- baddeleyite (ZrO2), Ni substitutional on Zr, charge +2, spin 1, about C1 symmetry, nucleus: O with 3 Zr at 2.03 to 2.21 Å, 2.79 Å from the atom with the most spin: r²SCAN on HSE06 geometries (remark: a lower, rearranged state exists) site spin magnetisation (Voronoi-cell integration) 0.060 electrons
- 3C-SiC [F-43m, No. 216], Rh substitutional on Si, 3C polytype, charge 0, spin 1/2, about C3v symmetry, nucleus: Si with 4 C at 1.86 to 1.89 Å, 3.1 Å from the atom with the most spin, mean of 3 alike: r²SCAN on HSE06 geometries site spin magnetisation (Voronoi-cell integration) 0.009 electrons
- Si-I, S-Pt pair (S_Si–Pt_Si), charge +1, spin 1/2, about C1 symmetry, nucleus: Pt with 3 Si at 2.33 to 2.35 Å and 1 S at 2.45 Å, part of the defect and with the most spin: HSE site spin magnetisation (Voronoi-cell integration) 0.246 electrons, PAW-sphere s spin population of the atom -0.001 electrons, p contribution to the site's PAW-sphere spin magnetisation 0.028 electrons, N_d↑ − N_d↓ in the atom's PAW sphere 0.072 electrons
- Ge-I, Cu at a substitutional site, at the measured lattice, charge -1, spin 1, about C3v symmetry, nucleus: Ge with 4 Ge at 2.45 to 2.46 Å, 8.0 Å from the atom with the most spin, mean of 6 alike: PBEsol on HSE06 geometries (remark: the ground state is unsure; probably depends on the cell's size; sensitive to the k-mesh) site spin magnetisation (Voronoi-cell integration) 0.016 electrons
- monoclinic HfO2 [P21/c], Ba on Hf's site next to Nb on Hf's site, charge 0, spin 1/2, about C1 symmetry, nucleus: Hf with 7 O at 2.00 to 2.77 Å, 2.77 Å from the atom with the most spin: r²SCAN on HSE06 geometries (remark: this charge is never the stable one) site spin magnetisation (Voronoi-cell integration) -0.009 electrons
- ordered Hf0.5Zr0.5O2 [Pc, No. 7], W-La pair (W_Hf–La_Zr), polar orthorhombic phase, Hf and Zr in alternate (001) planes, charge -1, spin 1, about C1 symmetry, nucleus: W with 7 O at 1.93 to 2.26 Å, part of the defect and with the most spin: PBEsol on HSE06 geometries site spin magnetisation (Voronoi-cell integration) 1.351 electrons
- 3C-GaP, Pt substitutional on Ga, charge +1, spin 1, about Cs symmetry, nucleus: P with 4 Ga at 2.35 to 2.36 Å, 5.96 Å from the atom with the most spin, mean of 2 alike: r²SCAN on HSE06 geometries (remark: the ground state is unsure) site spin magnetisation (Voronoi-cell integration) 0.038 electrons
- hexagonal La2O3, vanadium substitutional on La, charge +1, spin 1/2, about Cs symmetry, nucleus: La with 7 O at 2.37 to 2.72 Å, 3.97 Å from the atom with the most spin, mean of 2 alike: r²SCAN on HSE06 geometries site spin magnetisation (Voronoi-cell integration) 0.002 electrons
- zinc-blende GaAs [F-43m], Ga on As's site next to S on As's site, charge +1, spin 1, about Cs symmetry, nucleus: Ga with 3 As at 2.43 to 2.47 Å and 1 Ga at 2.52 Å, 2.52 Å from the atom with the most spin, mean of 2 alike: DD-PBE0 on HSE06 geometries (remark: the ground state is unsure) site spin magnetisation (Voronoi-cell integration) 0.168 electrons
- cubic Y2O3 [Ia-3], N on O's site next to interstitial H, charge -1, spin 1/2, about C1 symmetry, nucleus: Y with 6 O at 2.24 to 2.39 Å, 3.75 Å from the atom with the most spin: r²SCAN on HSE06 geometries (remark: this charge is never the stable one) site spin magnetisation (Voronoi-cell integration) 0.143 electrons
- α-Al2O3 [R-3c, No. 167], Ir interstitial defect, charge 0, spin 1/2, about C1 symmetry, nucleus: Ir with 5 O at 2.01 to 2.48 Å and 1 Al at 2.18 Å, part of the defect and with the most spin: DD-PBE0 on HSE06 geometries (remark: this charge is never the stable one) site spin magnetisation (Voronoi-cell integration) 0.773 electrons
- α-quartz SiO2 [P3221, No. 154], Tc substitutional on Si, charge +1, spin 1, about C2 symmetry, nucleus: Tc with 4 O at 1.80 Å, part of the defect and with the most spin: r²SCAN on HSE06 geometries site spin magnetisation (Voronoi-cell integration) 1.352 electrons
- zinc-blende InP [F-43m, No. 216], Mn substitutional on In, charge -1, spin 5/2, about Td symmetry, nucleus: In with 4 P at 2.55 to 2.56 Å, 7.22 Å from the atom with the most spin, mean of 12 alike: HSE site spin magnetisation (Voronoi-cell integration) 0.000 electrons